- heterogeneous reaction RuO4(gas) + 4 H2(gas) → Ru(solid) + 4 H2O(gas): ωB97M(2) with measured sublimation enthalpies (remark: the same calculation in ωB97M-V missed its lab check) 298 K reaction enthalpy -7.31 eV
- reaction MoO2Br2(g) + 2 NH3(g) → Mo(s) + N2(g) + 2 HBr(g) + 2 H2O(g): CCSD(T) with measured sublimation enthalpies 298 K reaction enthalpy 0.47 eV
- reaction Rh(hfac)(CO)2(g) + 4 O3(g) + 1/2 H2(g) → Rh(s) + CF3CHO(g) + CF2O(g) + 2 CO2(g) + 2 CO(g) + 4 O2(g) + HF(g), hfac: hexafluoroacetylacetonate: ωB97M-V with measured sublimation enthalpies (remark: this method missed its lab check) 298 K reaction enthalpy -15.89 eV